Calculated properties

Within WC, AuCu3-type YTl<sub>3</sub> is found to have an average DOS within approximately ±0.2 eV of the Fermi level of 0.534 states/eV per atom and an average Fermi velocity of 6.626 10⁵ m/s.